## AuSnAs (C2), holes in the valence band
r²SCAN + spin-orbit coupling results
remark: The undoped crystal's own electrons and holes change the coefficient by 10 μV/K or more up to 10¹⁹ per cm³ at 300 K, up to 10²⁰ at 600 K and up to 10²⁰ at 900 K, and the second set's often at heavier doping and lower temperature too. Those values, of which some even have their sign reversed, hang on the gap, and on giving electrons and holes the same relaxation time. r2SCAN usually makes a gap too narrow. HSE06 gives these bands a gap of 0.14 eV
Seebeck coefficient at 900 K (doping 1e+18 per cm³): -31 μV/K
Seebeck coefficient at 900 K (doping 1e+19 per cm³): -15 μV/K
Seebeck coefficient at 900 K (doping 1e+20 per cm³): 107 μV/K
Seebeck coefficient at 900 K (doping 1e+21 per cm³): 100 μV/K

## ZrCoP (Pnma), electrons in the conduction band
HSE06 + spin-orbit coupling results
Seebeck coefficient at 900 K (doping 1e+18 per cm³): -29 μV/K
Seebeck coefficient at 900 K (doping 1e+19 per cm³): -30 μV/K
Seebeck coefficient at 900 K (doping 1e+20 per cm³): -35 μV/K
Seebeck coefficient at 900 K (doping 1e+21 per cm³): -59 μV/K

## LuWO4Cl (P-1), electrons in the conduction band
HSE06 + spin-orbit coupling results
Seebeck coefficient at 900 K (doping 1e+18 per cm³): -723 μV/K
Seebeck coefficient at 900 K (doping 1e+19 per cm³): -525 μV/K
Seebeck coefficient at 900 K (doping 1e+20 per cm³): -330 μV/K
Seebeck coefficient at 900 K (doping 1e+21 per cm³): -152 μV/K

## KScH2As2O8 (C2/c), holes in the valence band
r²SCAN + spin-orbit coupling results
remark: The holes are so heavy that they may hop rather than move in bands, which the calculation assumes
Seebeck coefficient at 900 K (doping 1e+18 per cm³): 878 μV/K
Seebeck coefficient at 900 K (doping 1e+19 per cm³): 680 μV/K
Seebeck coefficient at 900 K (doping 1e+20 per cm³): 482 μV/K
Seebeck coefficient at 900 K (doping 1e+21 per cm³): 284 μV/K